DFT results

Formula & Case & Functional & Remark & Result \\
\hline
anatase TiO2 with 1 Y for Ti and 1 Ta for Ti in 16 formula units & lowest arrangement found, stress-free, space group P1, the ideal anatase cell's axes a ≤ b & GGA-PBEsol & not checked against measurements; includes local shifts around the defects & average polar shift of Ti in the a direction 0.012 angstrom; b component of the average Ti polar displacement 0.008 angstrom; average c-axis polar displacement of titanium atoms 0.003 angstrom \\
8-formula-unit perovskite SrTiO3 cell containing 1 N and 1 F in place of O atoms & lowest arrangement found, stress-free, space group P1, pseudocubic axes a ≤ b ≤ c & GGA-PBEsol & not checked against measurements; functionals disagree on how polar it is; its symmetry isn't settled; omits the quantum motion that keeps real SrTiO3 non-polar; includes local shifts around the defects & average polar shift of Ti in the a direction 0.004 angstrom; b component of the average Ti polar displacement 0.025 angstrom; average c-axis polar displacement of titanium atoms 0.072 angstrom \\
perovskite BaTiO3 with 2 Ca for Ba in 8 formula units & one quasi-random cell, stress-free, space group P4mm, pseudocubic axes a ≤ b ≤ c & GGA-PBEsol & not checked against measurements; the perovskite cell's tilts and polarity may come from its cation order; includes local shifts around the defects & average polar shift of Ti in the a direction 0.000 angstrom; b component of the average Ti polar displacement 0.000 angstrom; average c-axis polar displacement of titanium atoms 0.188 angstrom \\
(Na, F) co-substituted perovskite SrTiO3 (1 Na on Sr sites and 1 F on O sites per 8 formula units) & lowest arrangement found, stress-free, space group Cm, pseudocubic axes a ≤ b ≤ c & GGA-PBEsol & not checked against measurements; omits the quantum motion that keeps real SrTiO3 non-polar; includes local shifts around the defects & average polar shift of Ti in the a direction 0.070 angstrom; b component of the average Ti polar displacement 0.070 angstrom; average c-axis polar displacement of titanium atoms 0.041 angstrom \\
anatase TiO2 supercell of 16 formula units with 1 Ti replaced by Pb and 1 O vacancy & lowest arrangement found, stress-free, space group Pm, the ideal anatase cell's axes a ≤ b & GGA-PBEsol & not checked against measurements; includes local shifts around the defects & average polar shift of Ti in the a direction 0.025 angstrom; b component of the average Ti polar displacement 0.000 angstrom; average c-axis polar displacement of titanium atoms 0.030 angstrom \\
perovskite-type BaTiO3 with 2 Ta on the Ti sublattice and 1 vacancy on the Ba sublattice per 8 formula units & lowest arrangement found, stress-free, space group Cm, pseudocubic axes a ≤ b ≤ c & GGA-PBEsol & not checked against measurements; includes local shifts around the defects & average polar shift of Ti in the a direction 0.075 angstrom; b component of the average Ti polar displacement 0.075 angstrom; average c-axis polar displacement of titanium atoms 0.124 angstrom \\
(Ta, N) co-doped rutile TiO2 with 2 Ta replacing Ti and 2 N replacing O in 8 formula units & lowest arrangement found, stress-free, space group P1, the ideal rutile cell's axes a ≤ b & r2SCAN+rVV10 & not checked against measurements; undoped rutile TiO2 comes out much too soft; includes local shifts around the defects & average polar shift of Ti in the a direction 0.031 angstrom; b component of the average Ti polar displacement 0.019 angstrom; average c-axis polar displacement of titanium atoms 0.048 angstrom \\
(Y, Al) co-substituted perovskite CaTiO3 (2 Y on Ca sites and 2 Al on Ti sites per 8 formula units) & one quasi-random cell, stress-free, space group P1, pseudocubic axes a ≤ b ≤ c & r2SCAN+rVV10 & not checked against measurements; the perovskite cell's tilts and polarity may come from its cation order; includes local shifts around the defects & average polar shift of Ti in the a direction 0.015 angstrom; b component of the average Ti polar displacement 0.014 angstrom; average c-axis polar displacement of titanium atoms 0.032 angstrom \\
perovskite (SrTiO3)_4 containing 1 substitutional Zr at Ti positions & (111) film at +2% biaxial strain, space group P1, pseudocubic axes a ≤ b ≤ c & LDA & not checked against measurements; for one orientation of the dopants; omits the quantum motion that keeps real SrTiO3 non-polar; includes local shifts around the defects & average polar shift of Ti in the a direction 0.053 angstrom; b component of the average Ti polar displacement 0.057 angstrom; average c-axis polar displacement of titanium atoms 0.090 angstrom \\
perovskite superlattice with SrTiO3 and BaZrO3 layered parallel to the (001) plane & 2 and 2 cation planes in turn, stress-free, space group Pc, pseudocubic axes a ≤ b & r2SCAN+rVV10 & not checked against measurements; omits the quantum motion that keeps real SrTiO3 non-polar & average polar shift of Ti in the a direction 0.161 angstrom; b component of the average Ti polar displacement 0.161 angstrom; average c-axis polar displacement of titanium atoms 0.044 angstrom \\
(La, Cl) co-doped rutile TiO2 with 2 La replacing Ti and 2 Cl replacing O in 8 formula units & lowest arrangement found, stress-free, space group P1, the ideal rutile cell's axes a ≤ b & r2SCAN+rVV10 & not checked against measurements; the rutile cell is probably only metastable; the rutile cell is partly reconstructed; undoped rutile TiO2 comes out much too soft; includes local shifts around the defects & average polar shift of Ti in the a direction 0.076 angstrom; b component of the average Ti polar displacement 0.076 angstrom; average c-axis polar displacement of titanium atoms 0.096 angstrom; ionic contribution to the polarization based on formal charges 17.4 μC/cm² \\
(Al, F) co-doped rutile TiO2 with 1 Al replacing Ti and 1 F replacing O in 8 formula units & lowest arrangement found, (110) film at +2% biaxial strain, space group P1, the ideal rutile cell's axes a ≤ b & GGA-PBEsol & not checked against measurements; undoped rutile TiO2 comes out much too soft; includes local shifts around the defects & average polar shift of Ti in the a direction 0.001 angstrom; b component of the average Ti polar displacement 0.014 angstrom; average c-axis polar displacement of titanium atoms 0.002 angstrom \\
perovskite CaTiO3 with 1 Hf for Ti in 8 formula units & stress-free, space group P1, pseudocubic axes a ≤ b ≤ c & GGA-PBEsol & not checked against measurements; functionals disagree on how polar it is; includes local shifts around the defects & average polar shift of Ti in the a direction 0.001 angstrom; b component of the average Ti polar displacement 0.046 angstrom; average c-axis polar displacement of titanium atoms 0.049 angstrom \\
perovskite superlattice with SrTiO3 and LaAlO3 layered parallel to the (001) plane & 1 and 1 cation planes in turn, stress-free, space group P4bm, pseudocubic axes a ≤ b & GGA-PBEsol & not checked against measurements; omits the quantum motion that keeps real SrTiO3 non-polar & average polar shift of Ti in the a direction 0.000 angstrom; b component of the average Ti polar displacement 0.000 angstrom; average c-axis polar displacement of titanium atoms 0.041 angstrom; ionic contribution to the polarization based on formal charges 0.7 μC/cm² \\
Al-substituted rutile TiO2 (8-f.u. supercell, 2 Al_Ti, 1 oxygen vacancy) & lowest arrangement found, (101) film strained 50% of the way to the lattice of IrO2, space group P1, the ideal rutile cell's axes & r2SCAN+rVV10 & not checked against measurements; undoped rutile TiO2 comes out much too soft; includes local shifts around the defects & average polar shift of Ti in the a direction 0.038 angstrom; b component of the average Ti polar displacement 0.037 angstrom; average c-axis polar displacement of titanium atoms 0.043 angstrom; ionic contribution to the polarization based on formal charges 12.3 μC/cm² \\
Bi/F co-substituted anatase TiO2 with 1 Bi on the Ti sublattice and 1 F on the O sublattice per 8 f.u. & lowest arrangement found, stress-free, space group P1, the ideal anatase cell's axes a ≤ b & GGA-PBEsol & not checked against measurements; functionals give different space groups; includes local shifts around the defects & average polar shift of Ti in the a direction 0.020 angstrom; b component of the average Ti polar displacement 0.014 angstrom; average c-axis polar displacement of titanium atoms 0.063 angstrom \\
anatase TiO2 co-doped with 1 Zn and 2 Ta on Ti sites per 8 formula units & lowest arrangement found, stress-free, space group Cm, the ideal anatase cell's axes a ≤ b & LDA & not checked against measurements; includes local shifts around the defects & average polar shift of Ti in the a direction 0.000 angstrom; b component of the average Ti polar displacement 0.014 angstrom; average c-axis polar displacement of titanium atoms 0.023 angstrom; ionic contribution to the polarization based on formal charges 2.1 μC/cm² \\
perovskite-type SrTiO3 with 1 Mg on the Ti sublattice and 1 vacancy on the O sublattice per 8 formula units & lowest arrangement found, stress-free, space group P1, pseudocubic axes a ≤ b ≤ c & GGA-PBEsol & not checked against measurements; omits the quantum motion that keeps real SrTiO3 non-polar; includes local shifts around the defects & average polar shift of Ti in the a direction 0.012 angstrom; b component of the average Ti polar displacement 0.027 angstrom; average c-axis polar displacement of titanium atoms 0.003 angstrom \\
TiO2:Ge (rutile, 1 Ge_Ti in 8 f.u.) & (110) film clamped to the lattice of SnO2, space group P1, the ideal rutile cell's axes a ≤ b & GGA-PBEsol & not checked against measurements; for one orientation of the dopants; undoped rutile TiO2 comes out much too soft; includes local shifts around the defects & average polar shift of Ti in the a direction 0.043 angstrom; b component of the average Ti polar displacement 0.033 angstrom; average c-axis polar displacement of titanium atoms 0.129 angstrom \\
anatase TiO2 with 2 N for O and 1 O vacancy in 16 formula units & lowest arrangement found, stress-free, space group Pm, the ideal anatase cell's axes a ≤ b & GGA-PBEsol & not checked against measurements; an anion lies between two sites, so this means little; includes local shifts around the defects & average polar shift of Ti in the a direction 0.000 angstrom; b component of the average Ti polar displacement 0.038 angstrom; average c-axis polar displacement of titanium atoms 0.031 angstrom; ionic contribution to the polarization based on formal charges 8.7 μC/cm² \\
anatase TiO2 with 2 La for Ti and 1 Mo for Ti in 8 formula units & lowest arrangement found, stress-free, space group P1, the ideal anatase cell's axes a ≤ b & GGA-PBEsol & not checked against measurements; the anatase cell is probably only metastable; the anatase cell is partly reconstructed; includes local shifts around the defects & average polar shift of Ti in the a direction 0.013 angstrom; b component of the average Ti polar displacement 0.182 angstrom; average c-axis polar displacement of titanium atoms 0.049 angstrom \\
Mg-substituted rutile TiO2 (8-f.u. supercell, 1 Mg_Ti, 1 oxygen vacancy) & lowest arrangement found, (001) film at +2% biaxial strain, space group Cm, the ideal rutile cell's axes a ≤ b & LDA & not checked against measurements; functionals disagree on whether it's polar; undoped rutile TiO2 comes out much too soft; includes local shifts around the defects & average polar shift of Ti in the a direction 0.003 angstrom; b component of the average Ti polar displacement 0.003 angstrom; average c-axis polar displacement of titanium atoms 0.091 angstrom; ionic contribution to the polarization based on formal charges 14.8 μC/cm² \\
perovskite (SrTiO3)_8 containing 4 substitutional Ca at Sr positions & one quasi-random cell, (001) film clamped to the lattice of SrVO3, space group Pm, pseudocubic axes a ≤ b & GGA-PBEsol & not checked against measurements; the perovskite cell's tilts and polarity may come from its cation order; for one orientation of the dopants; omits the quantum motion that keeps real SrTiO3 non-polar; includes local shifts around the defects & average polar shift of Ti in the a direction 0.000 angstrom; b component of the average Ti polar displacement 0.009 angstrom; average c-axis polar displacement of titanium atoms 0.128 angstrom \\
a (111) superlattice of perovskite SrTiO3 and LaScO3 & 2 and 2 cation planes in turn, stress-free, space group P1, pseudocubic axes a ≤ b ≤ c & r2SCAN+rVV10 & not checked against measurements; omits the quantum motion that keeps real SrTiO3 non-polar & average polar shift of Ti in the a direction 0.039 angstrom; b component of the average Ti polar displacement 0.057 angstrom; average c-axis polar displacement of titanium atoms 0.013 angstrom \\